Simulation summary

- orthorhombic TaO(AsO₄) (Pnma): evGW0 from r²SCAN least direct gap by evGW0 6.74 eV
- tetragonal Ba₃PbS₄ (I4/mmm): evGW0 from PBE least direct gap by evGW0 3.00 eV
- trigonal KLiHgS₂ (P3m1): evGW0 from r²SCAN least direct gap by evGW0 2.23 eV
- CaNbO2N (Pmc21): evGW0 from r²SCAN least direct gap by evGW0 3.33 eV